DFT results

Q: What does r²SCAN give for Al2GeO4 (space group Ama2)?
A: The total (electronic + ionic) dielectric constant is 7.5.